{"formula": "InGaAl₂P₄", "sg": "Cm", "xc": "r²SCAN", "average P-site bond length (4 nearest neighbors) [Å]": 2.415}
{"formula": "In₂GaAlP₄", "sg": "Pm", "xc": "PBEsol", "average P-site bond length (4 nearest neighbors) [Å]": 2.452}
{"formula": "ZrPtP₂Cl₂", "sg": "P2/m", "xc": "PBE", "average P-site bond length (4 nearest neighbors) [Å]": 2.551}
{"formula": "AlGa₃P₄", "sg": "Cm", "xc": "LDA", "average P-site bond length (4 nearest neighbors) [Å]": 2.342}